Calculations on a neutral C interstitial in Pt5Cu [P4/mmm] (24-atom cell) with r2SCAN yield a maximum host-atom displacement of 0.427 Å. Calculations on the point defect Se_i⁰ in monoclinic Hg6ZnSe3Te4 [Cm, monoclinic] (supercell of 42 atoms) with PBEsol yield a maximum host-atom displacement of 1.066 Å. Calculations on the point defect Sr_i⁰ in tetragonal Sr2In7Ge [P-4m2, tetragonal] (supercell of 30 atoms) with r2SCAN yield a maximum host-atom displacement of 0.927 Å. Calculations on a neutral N interstitial in FeIr4ZnGa2 [P4/mmm] (32-atom cell) with r2SCAN yield a maximum host-atom displacement of 0.284 Å. With r2SCAN, we obtain for a neutral C interstitial in SrZn [Pnma] (32-atom cell) a maximum host-atom displacement of 0.434 Å. Calculations on the point defect Ti_i⁰ in monoclinic Ti8N3O [C2/m, monoclinic] (supercell of 36 atoms) with r2SCAN yield a maximum host-atom displacement of 0.240 Å. With r2SCAN, we obtain for the point defect H_i⁰ in tetragonal Mn2Au9Ag [P4/mmm, tetragonal] (supercell of 24 atoms) (remark: not the ground state) a maximum host-atom displacement of 0.090 Å. With r2SCAN, we obtain for the point defect Ti_i⁰ in cubic Ba2TiSnO6 [Fm-3m, cubic] (supercell of 40 atoms) a maximum host-atom displacement of 0.923 Å. With r2SCAN, we obtain for the point defect V_O⁰ in rhombohedral Li3MoO3F3 [R3, rhombohedral] (supercell of 40 atoms) a maximum host-atom displacement of 0.296 Å. With HSE06, we obtain for the point defect F_i⁰ in monoclinic RaMn2O3 [C2/m, monoclinic] (supercell of 36 atoms) a maximum host-atom displacement of 0.536 Å. Calculations on the point defect V_C⁰ (site 2 of 2) in monoclinic Ge2C [P21, monoclinic] (supercell of 24 atoms) with r2SCAN yield a maximum host-atom displacement of 1.583 Å. With r2SCAN, we obtain for a neutral B interstitial in Ba2Pt3ZnSi4 [P-4m2] (30-atom cell) a maximum host-atom displacement of 0.554 Å. Calculations on the point defect Sb_i⁰ in trigonal Ca3Cu2Mn2Sb4 [P-3m1, trigonal] (supercell of 33 atoms) with PBEsol yield a maximum host-atom displacement of 2.567 Å. Calculations on a neutral Pd interstitial in YPd8Ga4 [C2/m] (26-atom cell) with r2SCAN yield a maximum host-atom displacement of 1.051 Å. Calculations on the point defect H_i⁰ in rhombohedral YTl2GaI6 [R3, rhombohedral] (supercell of 30 atoms) with r2SCAN yield a maximum host-atom displacement of 2.034 Å. Calculations on the point defect Ba_i⁰ in cubic BaCuAs [P213, cubic] (supercell of 24 atoms) with r2SCAN yield a maximum host-atom displacement of 1.815 Å. With r2SCAN, we obtain for the point defect O_i⁰ in orthorhombic Cd6Se5Te [Pmm2, orthorhombic] (supercell of 24 atoms) a maximum host-atom displacement of 0.511 Å. Calculations on the point defect Al_i⁰ in rhombohedral Ag3Al4 [R3, rhombohedral] (supercell of 28 atoms) with r2SCAN yield a maximum host-atom displacement of 2.063 Å. Calculations on the point defect Sn_i⁰ in tetragonal ordered Sn0.5Ge0.5O [P4/nmm, tetragonal] (supercell of 32 atoms) with r²SCAN+rVV10 yield a maximum host-atom displacement of 0.933 Å. With r2SCAN, we obtain for the point defect H_i⁰ in tetragonal WPtCu [P4/nmm, tetragonal] (supercell of 54 atoms) a maximum host-atom displacement of 0.065 Å. Calculations on the point defect Cu_i⁰ in monoclinic ZrCl2I2 [P2/c, monoclinic] (supercell of 30 atoms) with r²SCAN+D3(BJ) yield a maximum host-atom displacement of 0.369 Å. Calculations on the point defect Nb_i⁰ in tetragonal ZrNb2Al [P4/mmm, tetragonal] (supercell of 32 atoms) with r2SCAN yield a maximum host-atom displacement of 0.473 Å. Calculations on a neutral He interstitial in MgZnO2 [P3m1] (36-atom cell) with r2SCAN yield a maximum host-atom displacement of 0.026 Å. Calculations on the point defect Ti_i⁰ in monoclinic Ti3Bi [C2, monoclinic] (supercell of 32 atoms) with r2SCAN yield a maximum host-atom displacement of 0.286 Å.